r2SCAN gives Si on Hf's site near the interface of monoclinic HfO2(001) on amorphous SiO2 (m-HfO2, 1.3 Å from interface 1, 7×O coordination) (remark: one site in one model; one charge is only metastable; the same calculation in HSE06 missed its lab check) an E(0/-1) − Ev, m-HfO2 of 4.61 eV.